crystal  space group  theory  remark  E_mix (ref. GaAl₄P₅ and GaAl₄N₅, both I4̄) [meV/atom]
GaAl4P2N3  C2  DFT-LDA  doubtful: it includes the strain energy of another functional's geometry  160.1